crystal, symmetry, case, functional, mean isomer shift δ with respect to metallic iridium [mm/s]
Al3ZnIr2Ca2, Cm, 193Ir Mössbauer spectrum, r2SCAN meta-GGA, 1.30
Ir3BiBa2O12, C2/m, 193Ir Mössbauer spectrum, r2SCAN meta-GGA, 0.41
Ir13Ni3, Amm2, 193Ir Mössbauer spectrum, r2SCAN meta-GGA, 0.19
GaIr4Zr2Si3, P-4m2, 193Ir Mössbauer spectrum, r2SCAN meta-GGA, 0.60